Simulation summary

LAK on r²SCAN geometries run on amorphous oxide with a metal composition of In:Ga:Zn = 3:2:1, In atom (bonded to 6 O; 3.97 Å from the defect) at an O vacancy holding one H (charge +1; as H on metal; the missing O was bonded to 2 In, 1 Ga and 1 Zn; nearest metals In at 2.0 Å, In at 2.1 Å, Ga at 2.7 Å, Zn at 2.9 Å and Zn at 3.0 Å) (remark: such values missed their lab check, which had only other elements; a learned potential made the glass) finished: ¹¹⁵In C_Q = -180 MHz
LAK on r²SCAN geometries run on amorphous In-Ga oxide (In:Ga = 2:1), In atom (bonded to 7 O at 2.13 to 2.65 Å), defect-free, quenched sample 4 (remark: such values missed their lab check, which had only other elements; a learned potential made the glass) finished: ¹¹⁵In C_Q = -140 MHz